Compound & Symmetry & Theory & Hole transport effective mass at 600 K and a carrier density of 10²¹ cm⁻³ [m₀] & CRTA Seebeck coefficient α at a p-type doping level of 10²¹ cm⁻³ and 600 K [μV/K] & n-type PF_best/PF_worst at 600 K and the optimal doping for the best axis & p-type power factor anisotropy at 600 K (best-axis peak over worst-axis value at the same doping) & N_v*K* at 600 K for an electron density of 10²¹ cm⁻³ & Complexity factor N_v*K* for p-type doping of 10²¹ carriers/cm³ at 600 K \\
\hline
H₄Li₂Mg & #91 & Boltzmann transport at a constant relaxation time (r2SCAN's bands fitted to HSE06's, with spin-orbit coupling) & 2.03 & 179 & 1.0 & 1.2 & 2.9 & 2.8 \\